Simulation summary

When the band of the bend of OH bonded to Ge (one mode per cell) at the reacting site before the step Ge-O-H* + HfCl4 → Ge-O-HfCl3* + HCl (earlier: GeCl4 binds at O-H and loses Cl as HCl, then H2O replaces the grafted group's Cl with OH, releasing HCl (three times)) on (101) surface of α-cristobalite SiO2 with 4.9 Q³ silanols/nm² (1.6 nm² cell) is calculated with r2SCAN+rVV10 (remark: such values missed their lab check in r2SCAN+rVV10), the harmonic wavenumber is 1275 cm-1.

We ran RPBE at r2SCAN's lattice on the point defect H_i in theta-alumina (charge -1, Cs symmetry, local vibrational mode: the 2nd highest of 3) and found that its harmonic wavenumber is 1774 cm-1.